formula  space group  system  theory  result
quartz (SiO2)  P3_221  C substitutional on O (C_O), C1 geometry, q = -1  HSE06 at r2SCAN's lattice  average C–Si bond length over 2 bonds to the defect C 1.744 Å
zinc-blende SiGe  -  C interstitial (C_i), an ordered alloy, charge +1, C2v symmetry  PBEsol at r2SCAN's lattice  C–Si separation averaged over 2 neighbours of the defect's carbon atom (64-site supercell, single-k-point sampling) 1.827 Å